Within DFT-HSE06, copper at a substitutional site (CuSi) in Si-I (remark: less sure for a partly filled d or f shell; a charge may not be stable; this method missed its lab check) is found to have a trap level E$_t$ − E$_v$ (-/2-) of 0.97 eV and a trap depth E$_c$ − E$_t$ (-/2-) of 0.17 eV. In experiments on Si (Fd-3m), the defect level below the conduction band is 0.167 eV (for Cu, substitutional, double acceptor, -/2- transition, thermal activation energy, DLTS) and the defect level below the conduction band is 0.16 eV (for Cu, double acceptor, substitutional).
Within r²SCAN + Boltzmann transport, LiPt$_7$ in Fm$\bar{3}$m (remark: this method missed its lab check) is found to have a ρ$_{ph}$(295 K) of 11.0 uOhm cm, a ρ$_{ph}$(373 K) of 13.9 uOhm cm and a ρ$_{ph}$(673 K) of 24.1 uOhm cm.
the reaction Hf(N(CH3)2)2N* → Hf(N(CH3)2)2* + N* on Hf/N-terminated HfN(100) was studied in r²SCAN+rVV10//rev-vdW-DF2 (remark: the same calculation in rev-vdW-DF2 missed its lab check; the program warned about an electronic state), where its forward activation barrier from the adsorbed reactant equals 3.23 eV.
Within rev-vdW-DF2, W_Hf in free-standing monolayer 1T-HfSe$_2$ (remark: not checked against measurements) is found to have a formation energy when neutral (from bcc W and hcp Hf) of 4.06 eV.